DFT results

SCAN gives RuNbN2 (space group P4/mmm, no. 123) a mean atomic volume of 10.4 A^3/atom.

GFN1-xTB (tight binding) gives ZrSSe (space group P3m1, no. 156) (remark: doubtful: it relaxed to a cell whose proportions differ from the given one's by over 8%) a mean atomic volume of 23.0 A^3/atom.